First-principles data

Formula & Case & Functional & Remark & Result \\
\hline
CH$_{4}$(ads) on surface-fluorinated monoclinic-phase HfO$_{2}$(-111) with 18.3 F per 100 Å² & coverage 0.76 per nm², intact & HSE06-D3//r2SCAN+rVV10 & not checked against measurements; the surface is metastable, as it has a lower form & E$_{ads}$ (negative for stable adsorption) -0.20 eV \\
H$_{2}$O$_{2}$/α-Al$_{2}$O$_{3}$(0001) (clean surface) & coverage 0.73 per nm², intact & ωB97M-V//r2SCAN+rVV10 & - & E$_{ads}$ (negative for stable adsorption) -1.52 eV \\
pyridine adsorbed on α-cristobalite SiO2(101) with 2.4 OSiMe3 and 2.4 OH per nm² & coverage 0.61 per nm², intact & rev-vdW-DF2//r2SCAN+rVV10 & not checked against measurements; one of several forms of this termination & E$_{ads}$ (negative for stable adsorption) -0.76 eV \\
Hf(OiPr)4 adsorbed on Si(100)-(2×1), with one H on each dimer atom & coverage 0.42 per nm², intact & ωB97M-V//r2SCAN+rVV10 & not checked against measurements; counts from the monomer, though the vapour can be largely dimers & E$_{ads}$ (negative for stable adsorption) -0.92 eV \\
C$_{2}$H$_{6}$ on the 0.5 ML threefold-O (2×1) precovered Mo(110) surface & coverage 0.89 per nm², intact & vdW-DF2 & not checked against measurements & E$_{ads}$ (negative for stable adsorption) -0.25 eV \\
CH$_{3}$C(O)NCH$_{2}$(ads) on Ru(10-15) & - & rev-vdW-DF2 & this method missed its lab check & adsorption energy (negative values indicate binding) -3.23 eV; E$_{form}$ using CH$_{4}$, NH$_{3}$, H$_{2}$O and H$_{2}$ gases as references 1.72 eV \\